Simulation summary

Formula  Space group  Functional  Result
tetragonal Ti4CN3  P4/mmm  PBEsol  single-crystal elastic constant C33 625.0 GPa; single-crystal elastic constant C44 184.3 GPa; ν_VRH 0.212; polycrystalline longitudinal elastic wave velocity vl 10.26 km s⁻¹; S-wave velocity of the polycrystalline material 6.202 km s⁻¹; θD^el 965.5 K
tetragonal W3MoO12  P4mm  HSE06@PBE  theoretical largest gap near EF 1.790 eV; theoretical E_gap (HOMO-LUMO) 1.790 eV